DFT results

Compound; Case; Theory; Remark; Standard Gibbs energy difference (products − reactants) at 25 °C [kJ/mol]
aqueous conversion of [Zn(C6H6NO6)(H2O)2]⁻ (distorted octahedral, singlet, ligand bound by 1 amine N and 3 carboxyl O) to [Zn(C6H6NO6)(H2O)]⁻ (trigonal bipyramidal, singlet, ligand bound by 1 amine N and 3 carboxyl O); "balanced by liquid water; ligand, in any protonation state: nitrilotriacetate"; PBE0-D3(BJ)/SMD//B3LYP-D4 with no outer waters; not checked against measurements; -15.6